4H-SiC [P63mc], Si on C's site next to interstitial F, on the quasi-cubic site of C, net spin 1 μB at charge +2 and 0 μB at charge +1, in a metastable form at charge +2 by DFT (r2SCAN) (remark: one charge is never the lowest (negative U); one charge would lose its carrier to a band; such energies were too low in their lab check) -> vertical emission energy if radiative (electron capture at charge +2) 2.40 eV, vertical photoionization energy (hole release from charge +2) 0.20 eV
AlN, Ge_Al-V_N, total spin moment of 1 μB in the -1 charge state and 0 μB in the -2 charge state, with a metastable structure in the -1 charge state by DFT (r2SCAN) (remark: one charge is never the lowest (negative U); such energies were too low in their lab check) -> vertical emission energy if radiative (electron capture at charge -1) 0.30 eV, vertical photoionization energy (electron release from charge -2) 2.19 eV, vertical emission energy if radiative (hole capture at charge -2) 2.71 eV, vertical photoionization energy (hole release from charge -1) 4.61 eV
β-Ga2O3 [C2/m], Ca on Ga's site next to a vacancy of O, on the O site with 3 Ga neighbours at a mean 1.91 Å and the Ga site with 6 O neighbours at a mean 2.00 Å, net spin 1 μB at charge 0 and 0 μB at charge -1, in a metastable form at charge -1 by DD-r²SCAN (remark: one charge is never the lowest (negative U); the host also self-traps holes; such values missed their lab check) -> vertical emission energy if radiative (hole capture at charge -1) 2.58 eV, vertical photoionization energy (hole release from charge 0) 5.32 eV
HfZrO4 [Pc], Au_Hf center, total spin moment of 1 μB in the -4 charge state and 0 μB in the -5 charge state, with a metastable structure in the -4 charge state by hybrid DFT (HSE06) (remark: one charge is never the lowest (negative U); it has rearranged away from the named sites; an unsure charge correction; the host also self-traps holes; such energies were too low in their lab check) -> vertical emission energy if radiative (hole capture at charge -5) 2.63 eV, vertical photoionization energy (hole release from charge -4) 4.77 eV